Relaxed structures from a DFT study of In on P's site at the In core of the 30° Shockley partial in InP (F-43m)

They can include metastable forms and reference structures, such as a clean host or a free molecule. Learned potentials proposed many of the starting structures, and made any amorphous part.

The defect in the dipole's cell (In289P287, charge -2), relaxed in r2SCAN:
576
Lattice="22.3452 -20.4671 0.9988 21.172 20.4671 -0.9253 0 0 16.707" pbc="T T T"
P 13.024 9.756 -0.384
In 27.544 7.224 -0.26
P 27.509 9.782 -0.258
In 15.438 10.634 -0.266
In 29.906 10.64 -0.341
P 17.895 6.386 -0.229
P 25.139 6.375 -0.2
In 20.312 7.23 -0.195
P 20.284 9.784 -0.207
In 22.695 10.631 -0.203
P 15.475 13.191 -0.241
P 22.701 13.187 -0.16
In 17.893 14.041 -0.161
In 25.103 14.041 -0.197
P 25.139 16.596 -0.109
In 15.86 0.439 0.029
P 18.013 16.596 -0.041
In 20.418 17.47 -0.036
P 13.522 -0.482 0.137
In 27.949 -2.982 0.23
In 13.547 -3.037 0.291
P 32.99 -3.739 0.412
In 11.175 -6.571 0.486
In 32.976 -6.308 0.475
P 11.227 -4.054 0.494
P 8.737 -7.284 0.621
In 6.352 -3.003 0.742
In 35.423 -2.941 0.868
P 6.399 -0.44 0.877
In 4.065 0.475 0.999
P 42.984 -0.437 1.114
In 40.585 0.424 1.184
P 4.412 3.009 1.248
P 35.639 -0.393 1.287
In 6.862 3.844 1.304
P 6.926 6.397 1.418
In 35.922 3.892 1.536
P 9.979 -0.638 1.632
P 35.964 6.445 1.567
In 9.366 7.22 1.613
P 11.896 2.918 1.717
P 33.519 3.126 1.686
In 31.143 7.283 1.702
P 31.127 9.833 1.732
In 11.808 10.676 1.667
In 14.309 3.817 1.846
P 14.255 6.366 1.772
P 28.75 6.41 1.83
P 16.662 9.782 1.831
In 26.308 10.634 1.836
P 19.18 2.973 1.947
In 28.813 3.85 1.889
P 21.523 6.377 1.899
In 16.674 7.228 1.853
In 23.934 7.224 1.888
P 23.903 9.781 1.88
In 19.078 10.632 1.886
P 19.101 13.188 1.929
P 26.306 13.189 1.875
In 21.51 14.045 1.942
P 31.259 -0.45 1.958
P 26.416 2.978 1.953
In 21.593 3.822 1.96
P 21.591 16.602 2.047
In 23.992 17.473 2.01
P 24.159 -0.438 2.104
In 12.247 0.41 2.142
In 19.342 0.424 2.125
In 26.565 0.419 2.059
P 16.942 -0.435 2.178
P 19.539 -17.479 2.309
In 21.941 -16.616 2.257
P 22.01 -14.057 2.338
In 24.425 -13.203 2.341
In 21.992 -6.393 2.336
P 21.9 -3.839 2.263
P 29.225 -3.825 2.341
In 17.095 -2.987 2.292
In 24.312 -2.991 2.271
In 33.512 0.65 2.322
In 17.197 -13.196 2.403
P 17.199 -10.639 2.43
P 24.449 -10.645 2.369
In 19.607 -9.796 2.377
In 26.874 -9.794 2.41
P 19.578 -7.24 2.357
P 26.86 -7.238 2.377
In 14.749 -6.409 2.447
In 29.292 -6.38 2.443
P 14.701 -3.852 2.406
In 31.665 -2.956 2.398
In 9.967 -3.102 2.477
P 31.733 -10.677 2.556
In 12.372 -9.823 2.569
P 12.353 -7.271 2.611
P 34.173 -7.225 2.608
In 7.534 -6.436 2.718
In 36.603 -6.396 2.835
P 7.567 -3.884 2.777
In 7.831 0.437 2.804
P 36.675 -3.838 2.948
In 39.115 -3.014 3.033
P 2.987 -0.434 3.109
P 39.377 -0.459 3.249
In 0.596 0.439 3.174
In 36.975 0.362 3.363
P 8.139 2.935 3.376
P 37.099 2.955 3.582
In 10.597 3.733 3.742
P 10.589 6.313 3.726
In 34.767 7.266 3.672
In 32.372 3.977 3.802
P 32.338 6.511 3.795
In 13.008 7.214 3.835
P 13.013 9.781 3.776
In 29.923 10.657 3.833
In 27.544 7.258 3.913
P 27.517 9.812 3.919
In 15.436 10.64 3.907
P 15.461 13.2 3.939
P 15.533 2.954 3.966
P 30.021 2.974 3.953
In 17.956 3.814 4.024
In 25.207 3.828 4.029
P 17.893 6.368 3.951
P 25.143 6.387 3.975
In 20.31 7.22 3.985
P 20.294 9.776 3.971
In 22.704 10.632 3.975
P 22.724 13.191 4.016
In 17.883 14.042 4.018
In 25.128 14.054 3.98
In 30.116 0.384 4.079
P 22.804 2.975 4.058
P 17.956 16.599 4.128
P 25.213 16.615 4.062
In 20.371 17.464 4.136
P 20.568 -0.438 4.201
P 27.718 -0.447 4.181
In 15.663 0.414 4.232
In 22.962 0.423 4.178
P 23.138 -17.469 4.344
In 25.556 -16.604 4.344
In 20.695 -2.99 4.34
In 18.315 -16.633 4.404
P 25.634 -14.048 4.435
In 20.795 -13.21 4.432
P 23.206 -7.241 4.431
In 18.372 -6.4 4.448
P 18.298 -3.847 4.377
P 25.549 -3.841 4.367
In 27.979 -2.994 4.403
P 13.221 -0.44 4.368
P 18.388 -14.067 4.478
In 28.059 -13.196 4.499
P 20.813 -10.649 4.463
P 28.097 -10.637 4.513
In 15.996 -9.804 4.529
In 23.229 -9.797 4.454
P 15.969 -7.252 4.519
In 25.631 -6.396 4.455
P 33.001 -3.729 4.534
In 13.474 -2.99 4.474
P 13.596 -10.656 4.626
In 30.53 -9.779 4.625
P 30.538 -7.211 4.561
In 11.112 -6.36 4.673
In 32.969 -6.308 4.665
P 11.057 -3.768 4.69
P 8.732 -7.255 4.798
In 6.449 -2.996 4.908
P 6.75 -0.437 4.998
In 35.46 -2.984 5.051
In 4.304 0.434 5.14
In 33.582 0.643 5.124
P 42.887 -0.441 5.299
In 40.489 0.421 5.385
P 4.453 2.988 5.414
P 35.833 -0.475 5.497
In 6.889 3.827 5.462
P 6.938 6.386 5.582
In 35.947 3.883 5.686
P 35.972 6.438 5.746
In 9.371 7.219 5.784
In 11.805 10.682 5.843
P 11.842 2.882 5.922
P 33.557 3.1 5.861
P 14.241 6.337 5.934
In 31.136 7.292 5.902
P 31.124 9.84 5.914
In 14.279 3.781 6.026
In 28.798 3.855 6.006
P 28.743 6.413 5.99
In 16.661 7.215 6.025
P 16.657 9.772 5.998
In 26.306 10.629 6.02
P 19.187 2.973 6.126
P 26.405 2.977 6.118
In 21.599 3.822 6.142
P 21.524 6.376 6.08
In 23.935 7.223 6.066
P 23.901 9.779 6.063
In 19.075 10.625 6.055
P 19.105 13.18 6.094
P 26.299 13.182 6.063
In 21.514 14.043 6.108
P 31.445 -0.377 6.156
P 21.606 16.601 6.186
In 24.004 17.482 6.154
P 16.965 -0.443 6.28
P 24.129 -0.443 6.286
In 19.359 0.424 6.265
In 26.523 0.418 6.252
In 21.921 -16.615 6.435
P 21.898 -3.842 6.436
In 24.309 -2.995 6.43
P 19.514 -17.483 6.483
P 22.001 -14.056 6.515
In 24.415 -13.194 6.519
P 24.449 -10.638 6.546
P 19.575 -7.241 6.54
In 21.989 -6.396 6.516
P 14.702 -3.861 6.535
P 29.249 -3.804 6.511
In 17.093 -2.994 6.455
In 31.691 -2.91 6.542
In 17.201 -13.196 6.578
P 17.199 -10.639 6.613
In 19.607 -9.797 6.556
In 26.875 -9.786 6.595
P 26.868 -7.228 6.556
In 14.754 -6.416 6.606
In 29.301 -6.364 6.635
In 12.104 0.401 6.563
P 31.734 -10.679 6.734
In 12.37 -9.826 6.706
P 12.355 -7.276 6.7
P 34.162 -7.217 6.789
In 7.527 -6.45 6.909
In 9.931 -3.102 6.92
In 36.596 -6.399 7.031
P 7.534 -3.903 7.002
P 36.645 -3.844 7.165
In 39.082 -3.003 7.223
P 3.015 -0.423 7.19
In 7.686 0.45 7.233
In 0.615 0.438 7.282
P 39.308 -0.444 7.474
In 36.902 0.434 7.629
P 8.093 2.966 7.578
P 9.935 -0.629 7.745
P 37.095 2.999 7.769
In 34.756 7.279 7.843
In 10.563 3.746 7.938
P 10.578 6.317 7.903
P 13.026 9.747 7.924
In 32.366 3.892 7.962
P 32.35 6.454 7.962
In 13.009 7.193 7.997
In 29.906 10.64 8.015
P 15.556 2.968 8.141
P 29.976 3.05 8.101
P 17.895 6.386 8.128
In 27.544 7.224 8.096
P 27.509 9.782 8.098
In 15.436 10.634 8.077
P 15.474 13.189 8.114
In 30.145 0.508 8.164
P 22.807 2.967 8.24
In 17.968 3.837 8.197
In 25.217 3.817 8.212
P 25.138 6.375 8.156
In 20.312 7.23 8.163
P 20.284 9.784 8.152
In 22.695 10.631 8.154
P 22.701 13.187 8.196
In 17.892 14.04 8.182
In 25.103 14.041 8.159
P 25.139 16.596 8.244
P 27.762 -0.428 8.314
P 18.023 16.594 8.256
In 20.423 17.469 8.287
P 20.528 -0.434 8.388
In 15.86 0.438 8.386
In 22.936 0.412 8.37
P 23.144 -17.472 8.504
In 25.564 -16.609 8.501
P 25.528 -3.839 8.523
In 20.693 -2.987 8.518
P 13.522 -0.483 8.493
In 18.322 -16.627 8.589
P 25.635 -14.053 8.599
In 20.794 -13.209 8.612
P 20.814 -10.65 8.639
In 23.228 -9.798 8.633
P 23.208 -7.243 8.606
In 18.36 -6.394 8.627
In 25.631 -6.393 8.633
P 18.286 -3.838 8.556
In 13.547 -3.037 8.648
In 27.947 -2.983 8.553
P 18.388 -14.063 8.657
In 28.064 -13.211 8.667
P 28.096 -10.65 8.689
In 15.981 -9.799 8.706
P 15.951 -7.241 8.7
P 30.535 -7.219 8.743
P 32.954 -3.723 8.658
P 13.57 -10.628 8.801
In 30.528 -9.786 8.809
In 11.175 -6.571 8.841
In 32.963 -6.298 8.865
P 11.227 -4.054 8.852
P 8.736 -7.284 8.977
In 6.353 -3.004 9.096
P 6.399 -0.441 9.229
In 35.394 -2.948 9.268
In 4.064 0.471 9.35
P 42.973 -0.438 9.456
In 40.57 0.419 9.531
P 4.409 3.004 9.601
P 35.62 -0.402 9.665
In 6.86 3.835 9.657
P 6.921 6.386 9.772
In 35.915 3.882 9.875
P 35.963 6.438 9.914
P 9.979 -0.639 9.988
P 33.519 3.104 10.05
In 9.361 7.209 9.966
In 11.819 10.643 9.988
P 11.894 2.919 10.07
P 14.247 6.373 10.116
In 31.145 7.28 10.059
P 31.128 9.83 10.086
In 14.305 3.822 10.196
In 28.821 3.834 10.236
P 28.755 6.398 10.178
In 16.667 7.233 10.205
In 23.934 7.223 10.245
P 16.652 9.787 10.182
P 23.902 9.781 10.238
In 19.068 10.639 10.238
In 26.307 10.631 10.194
P 26.304 13.187 10.232
P 31.202 -0.373 10.259
P 19.182 2.974 10.304
P 26.422 2.969 10.302
In 21.596 3.821 10.318
P 21.522 6.377 10.257
P 19.092 13.195 10.281
In 21.502 14.049 10.293
In 26.579 0.409 10.411
P 21.581 16.606 10.387
In 23.984 17.472 10.359
P 16.945 -0.432 10.536
P 24.169 -0.442 10.452
In 12.246 0.411 10.496
In 19.346 0.425 10.483
In 21.935 -16.62 10.606
P 21.914 -3.839 10.609
P 29.161 -3.828 10.643
In 17.098 -2.985 10.65
In 24.332 -2.996 10.614
P 19.533 -17.484 10.655
P 22.004 -14.062 10.69
In 24.418 -13.209 10.694
P 24.44 -10.652 10.721
In 19.607 -9.797 10.729
P 19.579 -7.241 10.709
P 26.854 -7.245 10.73
In 21.993 -6.394 10.688
In 31.569 -2.872 10.652
In 33.484 0.619 10.711
In 17.194 -13.198 10.754
P 17.198 -10.641 10.781
In 26.864 -9.8 10.768
In 14.75 -6.408 10.802
In 29.289 -6.38 10.819
P 14.705 -3.851 10.762
In 9.964 -3.103 10.834
P 31.732 -10.695 10.914
In 12.372 -9.824 10.924
P 34.18 -7.29 10.938
P 12.354 -7.272 10.966
In 7.532 -6.436 11.073
P 7.564 -3.884 11.134
In 36.581 -6.382 11.186
In 7.828 0.433 11.159
P 36.74 -3.834 11.291
In 39.15 -3.024 11.343
P 2.982 -0.436 11.459
In 0.588 0.432 11.52
P 39.384 -0.464 11.599
In 36.991 0.387 11.72
P 8.137 2.93 11.73
P 37.107 2.978 11.922
In 34.77 7.26 12.023
In 10.594 3.73 12.096
P 10.586 6.307 12.08
P 32.342 6.505 12.15
P 13.006 9.773 12.128
In 32.377 3.968 12.161
In 13.006 7.213 12.188
In 29.923 10.656 12.186
P 15.528 2.964 12.321
P 30.021 2.982 12.309
P 17.886 6.374 12.305
P 25.148 6.38 12.329
In 20.305 7.225 12.339
In 27.552 7.242 12.268
P 20.285 9.782 12.325
P 27.52 9.8 12.272
In 15.422 10.647 12.259
In 22.696 10.636 12.329
P 15.454 13.204 12.288
In 25.122 14.055 12.334
P 22.813 2.969 12.412
In 17.953 3.819 12.377
In 25.219 3.819 12.385
P 22.715 13.196 12.37
In 17.87 14.053 12.37
P 25.199 16.617 12.418
P 27.725 -0.452 12.535
In 22.977 0.415 12.534
In 30.125 0.391 12.451
P 17.963 16.609 12.476
In 20.373 17.463 12.487
P 20.579 -0.439 12.555
In 15.661 0.422 12.586
P 23.128 -17.477 12.694
In 25.545 -16.618 12.696
P 18.311 -3.845 12.73
P 25.548 -3.843 12.718
In 20.713 -2.992 12.693
P 13.22 -0.438 12.721
In 18.321 -16.624 12.753
P 18.39 -14.06 12.83
P 25.617 -14.066 12.787
In 20.796 -13.207 12.785
P 20.811 -10.648 12.816
In 23.227 -9.798 12.808
P 23.204 -7.242 12.784
In 18.376 -6.399 12.801
In 25.63 -6.398 12.809
In 33.063 -3.643 12.759
In 13.475 -2.988 12.828
In 27.986 -3.003 12.752
In 28.041 -13.223 12.851
P 28.067 -10.675 12.865
In 15.998 -9.805 12.882
P 15.972 -7.251 12.873
P 30.519 -7.274 12.91
P 13.599 -10.659 12.978
In 30.494 -9.812 12.977
In 11.113 -6.361 13.027
In 32.965 -6.33 13.015
P 11.058 -3.769 13.044
P 8.732 -7.256 13.152
In 6.438 -2.996 13.264
P 6.744 -0.438 13.353
In 35.558 -2.915 13.454
In 4.297 0.43 13.493
In 33.591 0.586 13.52
P 42.893 -0.442 13.653
In 40.496 0.423 13.733
P 4.448 2.983 13.767
In 6.885 3.82 13.817
P 35.911 -0.393 13.881
P 6.934 6.377 13.935
In 35.947 3.877 14.036
P 35.974 6.437 14.098
In 9.366 7.212 14.139
P 33.564 3.078 14.212
In 11.814 10.654 14.22
P 11.841 2.885 14.277
P 14.233 6.35 14.3
In 31.138 7.292 14.254
P 31.126 9.839 14.266
In 14.276 3.792 14.384
In 28.812 3.838 14.378
P 21.525 6.376 14.429
P 28.75 6.402 14.35
In 16.656 7.221 14.38
In 23.936 7.221 14.416
P 16.648 9.778 14.353
P 23.9 9.778 14.412
In 19.066 10.632 14.41
In 26.306 10.625 14.369
P 19.096 13.189 14.449
P 26.298 13.18 14.414
P 31.417 -0.356 14.547
P 19.189 2.974 14.477
P 26.414 2.969 14.477
In 21.602 3.821 14.491
In 21.506 14.047 14.464
In 23.991 17.481 14.515
P 16.967 -0.441 14.63
P 24.144 -0.446 14.647
In 19.362 0.424 14.615
In 26.543 0.408 14.613
P 21.589 16.605 14.554
P 19.514 -17.479 14.835
In 21.919 -16.617 14.787
P 21.912 -3.84 14.795
In 17.098 -2.993 14.804
In 24.33 -2.999 14.793
P 21.999 -14.058 14.869
In 17.201 -13.195 14.932
In 24.412 -13.198 14.873
P 24.441 -10.643 14.9
In 19.609 -9.795 14.91
In 26.867 -9.791 14.942
P 19.578 -7.239 14.894
P 26.863 -7.236 14.909
In 21.992 -6.395 14.87
P 14.706 -3.86 14.887
P 29.188 -3.805 14.9
In 31.656 -2.937 14.919
In 12.103 0.404 14.917
P 17.2 -10.638 14.967
In 14.756 -6.416 14.959
In 29.3 -6.361 14.958
P 31.733 -10.692 15.083
In 12.373 -9.829 15.058
P 12.358 -7.278 15.053
P 34.178 -7.276 15.15
In 7.526 -6.451 15.261
In 9.928 -3.101 15.272
In 36.582 -6.392 15.378
P 7.531 -3.903 15.355
P 36.733 -3.839 15.542
P 3.014 -0.424 15.548
In 39.133 -2.997 15.603
In 0.615 0.438 15.638
In 7.683 0.45 15.587
P 39.34 -0.436 15.838
P 8.093 2.966 15.934
In 36.956 0.496 15.987
P 9.934 -0.629 16.097
P 37.112 3.047 16.137
In 34.758 7.277 16.195
In 10.563 3.747 16.295
In 32.367 3.894 16.295
P 10.579 6.319 16.261
P 32.351 6.456 16.315
In 13.008 7.2 16.375
P 15.556 2.969 16.493
P 29.983 3.043 16.491
In 17.968 3.837 16.547
In 30.164 0.49 16.556
P 22.807 2.967 16.591
In 25.217 3.817 16.562
P 20.529 -0.434 16.74
P 27.772 -0.427 16.695
In 22.937 0.411 16.72
P 23.143 -17.471 16.859
In 18.341 -16.609 16.946
In 25.562 -16.608 16.854
P 18.286 -3.838 16.908
P 25.527 -3.837 16.913
In 20.694 -2.987 16.869
P 25.636 -14.052 16.952
P 18.397 -14.048 17.012
In 20.802 -13.201 16.966
In 28.065 -13.209 17.017
P 20.818 -10.644 16.995
P 28.098 -10.648 17.037
In 23.231 -9.794 16.987
P 23.21 -7.24 16.963
In 18.361 -6.394 16.979
In 25.633 -6.391 16.981
In 15.982 -9.799 17.06
In 30.529 -9.78 17.144
P 15.952 -7.24 17.054
P 30.539 -7.213 17.082
P 13.572 -10.63 17.156
